Calculated properties

Compound	Space group	Functional	Result
C3H11N11O3	P-1	r2SCAN+rVV10	distance to the next valence band 0.03 eV
Ni₂Rh₅Pt	I4/mmm	r2SCAN	nearest neighbours (Ni–Pt) 2.66 Å; nearest neighbours (Ni–Rh) 2.66 Å; nearest neighbours (Rh–Rh) 2.66 Å
BaNiTiS₃	Cmcm	r2SCAN	volume 19.4 Å³ per atom
ScGeTe₃	P2₁/m	r2SCAN+rVV10	states at the Fermi level 0.48 per eV per atom